Simulation summary

Within r2SCAN meta-GGA, Ti4Ru3Rh (Pmmm) is found to have a real part of the dielectric function at 633 nm of 14 and an imaginary part of the relative permittivity at 633 nm of 29. Within r2SCAN meta-GGA, Nd4Mg3Co2 (P2/m) is found to have a K_0 of 41 GPa. Within r2SCAN meta-GGA, Cs2Pu(PO4)2 (P-3m1) is found to have a mean atomic volume of 20.3 Å3/atom. Zr4AuGa (P4/mcc) was studied in r2SCAN meta-GGA, where its E_form equals -0.46 eV/atom. Within r2SCAN meta-GGA, Pt2SbS4 (I41/a) is found to have a mean atomic volume of 19.2 Å3/atom. Within r2SCAN meta-GGA, NdMn2Si2 (I4/mmm) is found to have a K_0 of 92 GPa. BaSrCuGeSi2 (Fmmm) was studied in r2SCAN meta-GGA, where its maximum ρλ over the transport axes equals 136 ×10⁻¹⁶ Ω m². Cs2La2HfSe6 (C2/m) was studied in r²SCAN+rVV10, where its electric field gradient (EFG) V_zz at cesium nuclei equals -10.3 ×10²¹ V/m², its EFG asymmetry parameter η at the Cs site equals 0.23, its absolute value of the nuclear quadrupole coupling constant of cesium equals 0.858 MHz, its highest Cs NQR frequency equals 0.183 MHz, its electric field gradient (EFG) V_zz at lanthanum nuclei equals 5.25 ×10²¹ V/m² and its EFG asymmetry parameter η at the La site equals 0.02. TlAgMnCl4 (P21/m) was studied in r²SCAN+U+rVV10, where its d_NN(Mn–Cl) equals 2.34 Å, its d_NN(Ag–Cl) equals 2.55 Å and its d_NN(Tl–Cl) equals 3.12 Å. Within r2SCAN meta-GGA, SrRu2Si2 (I4/mmm) is found to have an orbital-resolved DOS at E_F for Sr 4d (eV⁻¹ per Sr atom) of 0.29, an orbital-resolved DOS at E_F for Ru 4d (eV⁻¹ per Ru atom) of 0.42 and an orbital-resolved DOS at E_F for Si 3p (eV⁻¹ per Si atom) of 0.24. Within r²SCAN+rVV10, Ni2VTe3 (P21/m) is found to have a C46 of 11.5 GPa. VPd6Ga (P4/mmm) was studied in r2SCAN meta-GGA, where its largest on-site spin moment (sphere-integrated) equals 1.58 μ_B. Sr3HfRuO7 (I4mm) was studied in r2SCAN meta-GGA, where its absolute value of the nuclear quadrupole coupling constant of ruthenium equals 89.9 MHz and its highest Ru NQR frequency equals 27.0 MHz. La3Ni3Bi (P63/m) was studied in r2SCAN meta-GGA, where its 450 nm reflectance equals 49 %, its 550 nm reflectance equals 51 %, its 633 nm reflectance equals 51 % and its 650 nm reflectance equals 51 %. BiSb2Te3 (P-3m1) was studied in r²SCAN+rVV10, where its Bi 6s orbital occupancy per atom equals 2.0, its E_F-referenced center of mass of the occupied Bi 6s partial DOS equals -11.55 eV, its Bi 6p orbital occupancy per atom equals 2.7, its Sb 5s orbital occupancy per atom equals 1.9, its E_F-referenced center of mass of the occupied Sb 5s partial DOS equals -9.39 eV and its Sb 5p orbital occupancy per atom equals 2.9. Within r2SCAN meta-GGA, Nb2Mn (I4/mmm) is found to have an electric field gradient (EFG) V_zz at niobium nuclei of 1.69 ×10²¹ V/m², an EFG asymmetry parameter η at the Nb site of 0.00, an absolute value of the nuclear quadrupole coupling constant of niobium of 13.0 MHz, a highest Nb NQR frequency of 2.17 MHz, an electric field gradient (EFG) V_zz at manganese nuclei of -0.96 ×10²¹ V/m² and an EFG asymmetry parameter η at the Mn site of 0.00. HfMnRu2 (Fm-3m) was studied in r2SCAN meta-GGA, where its interband imaginary permittivity ε″ at 3 eV equals 22 and its interband imaginary permittivity ε″ at 5 eV equals 13. Within r²SCAN+U, RbCrP2O7 (P21/c) is found to have a shear elastic modulus of 48.2 GPa, a Young's modulus of elasticity of 117 GPa, a Poisson's ratio of 0.21, a ρ_calc of 3.51 g/cm3, a bulk modulus −V(∂P/∂V) of 66.4 GPa and a universal elastic anisotropy index of 0.66. Y3MgIn (Cmcm) was studied in r2SCAN meta-GGA (remark: metallic, and in good metals electrons carry most of the heat), where its Pugh's ductility index (B/G) equals 1.67, its longitudinal sound velocity equals 4.40 km s⁻¹, its transverse sound velocity equals 2.54 km s⁻¹, its mean sound velocity v_m equals 2.82 km s⁻¹, its θ_Debye equals 276 K and its lower limit of lattice thermal conductivity equals 0.57 W/mK. LiSr2TcH6 (P-3m1) was studied in r²SCAN shifted to the HSE06 gap, where its refractive index perpendicular to the c axis at 589 nm equals 2.32 and its refractive index n_c at 589 nm equals 2.23. C10H14ClN3O2 (Cc) was studied in r²SCAN+rVV10, where its mean atomic volume equals 9.1 Å3/atom. Within r²SCAN+rVV10, SrBiSb2 (P4/mmm) is found to have a shear elastic modulus of 13.5 GPa, a Young's modulus of elasticity of 37.3 GPa, a Poisson's ratio of 0.38, a ρ_calc of 7.55 g/cm3, a bulk modulus −V(∂P/∂V) of 50.3 GPa and a universal elastic anisotropy index of 1.7. Within r2SCAN meta-GGA, MgFe4Rh5 (P4/mmm) is found to have an interband imaginary permittivity ε″ at 3 eV of 21 and an interband imaginary permittivity ε″ at 5 eV of 6.2. Within HSE06 hybrid DFT, Rb2LiMnBr6 (P-3m1) is found to have a calculated energy band gap of 0.00 eV. V4AlSn (P4/mmm) was studied in r2SCAN meta-GGA, where its 450 nm reflectance equals 55 %, its 550 nm reflectance equals 54 %, its 633 nm reflectance equals 53 % and its 650 nm reflectance equals 53 %. RhPt3Ga (Cmcm) was studied in r2SCAN meta-GGA, where its interband imaginary permittivity ε″ at 0.5 eV equals 87, its interband imaginary permittivity ε″ at 0.75 eV equals 73, its interband imaginary permittivity ε″ at 1 eV equals 61, its interband imaginary permittivity ε″ at 1.25 eV equals 56, its interband imaginary permittivity ε″ at 1.5 eV equals 40 and its interband imaginary permittivity ε″ at 2 eV equals 30. Within r2SCAN meta-GGA, LaCo2Zn3 (Pmma) is found to have an absolute value of the nuclear quadrupole coupling constant of cobalt of 34.1 MHz and a highest Co NQR frequency of 7.23 MHz. Within r2SCAN meta-GGA, HfIrZn2 (Pmmn) is found to have a C11 of 265 GPa, a C12 of 134 GPa, a C13 of 117 GPa, a C22 of 250 GPa, a C23 of 123 GPa and a C33 of 177 GPa. SrMgCu10 (Pmmm) was studied in r2SCAN meta-GGA, where its C11 equals 194 GPa, its C12 equals 81.1 GPa, its C13 equals 67.2 GPa, its C22 equals 156 GPa, its C23 equals 73.2 GPa and its C33 equals 154 GPa. Within r2SCAN meta-GGA, HfVInC (P63mc) is found to have a 450 nm reflectance of 45 %, a 550 nm reflectance of 53 %, a 633 nm reflectance of 52 % and a 650 nm reflectance of 52 %. MnRhCuZn (I-4m2) was studied in r2SCAN meta-GGA, where its average Bader volume per Mn atom equals 10.9 Å^3, its average Bader volume per Rh atom equals 17.6 Å^3, its average Bader volume per Cu atom equals 12.4 Å^3 and its average Bader volume per Zn atom equals 11.8 Å^3. Ag3GaAl6 (P-3m1) was studied in r2SCAN meta-GGA, where its maximum ρλ over the transport axes equals 13.3 ×10⁻¹⁶ Ω m².